Computed values

crystal  space group  system  functional  result
arsenopyrite-type RhSb₂  -  -2.4% axial strain in the [100] direction  GGA-PBEsol  ΔE vs. the undeformed cell 5.529 meV per atom; stress along the uniaxial loading direction (positive for tension) -3.417 GPa
IrAgCu₂Al₄  #156  -0.8% axial strain in the [0001] direction  MACE-MPA-0 (machine-learned potential)  ΔE vs. the undeformed cell 0.579 meV per atom; stress along the uniaxial loading direction (positive for tension) -1.545 GPa
TiWPt2Al4  Pmm2  -3% biaxial strain in the (001) plane, other dimensions held  PET-MAD-S 1.6 (machine-learned potential)  ΔE vs. the undeformed cell 35.03 meV per atom; avg. in-plane stress (+ = tension) -13.23 GPa
Cs₂NaZnF₆  #225  biaxially strained by +1% in the (111) plane  r2SCAN+SOC  ΔE vs. the undeformed cell 0.840 meV per atom; avg. in-plane stress (+ = tension) 0.788 GPa
SrCu₂Se₄  #88  biaxially strained by +1.2% in the (001) plane  optPBE-vdW  ΔE vs. the undeformed cell 1.137 meV per atom; avg. in-plane stress (+ = tension) 0.618 GPa
C₃H₉ClSi  #11  +3% biaxial strain in (100), no Poisson relaxation  r2SCAN+D3(BJ)  ΔE vs. the undeformed cell 0.876 meV per atom; avg. in-plane stress (+ = tension) 0.372 GPa
C₁₄H₄S₁₂  #2  biaxially strained by +1.2% in the (010) plane  rVV10  ΔE vs. the undeformed cell 0.478 meV per atom; avg. in-plane stress (+ = tension) 0.369 GPa
W₃Au  #223  +1.6% axial strain in the [111] direction  r2SCAN+SOC  ΔE vs. the undeformed cell 1.233 meV per atom; stress along the uniaxial loading direction (positive for tension) 1.673 GPa
L12 Pd₃Sn  #221  +3% biaxial strain in (111), no Poisson relaxation  GGA-PBEsol  ΔE vs. the undeformed cell 32.37 meV per atom; avg. in-plane stress (+ = tension) 10.10 GPa
RuAgCu₂  #10  biaxially strained by +3.6% in the (001) plane  PET-OMat-S (machine-learned potential)  ΔE vs. the undeformed cell 31.64 meV per atom; avg. in-plane stress (+ = tension) 9.249 GPa
BaNb₂O₆  #51  biaxially strained by -0.8% in the (010) plane  PET-MAD-S 1.6+D3(BJ) (machine-learned potential)  ΔE vs. the undeformed cell 1.799 meV per atom; avg. in-plane stress (+ = tension) -2.632 GPa
Hg₅ZnSe₅Te  #143  +3% biaxial strain in (0001), no Poisson relaxation  PET-MAD-S 1.6 (machine-learned potential)  ΔE vs. the undeformed cell 16.23 meV per atom; avg. in-plane stress (+ = tension) 2.775 GPa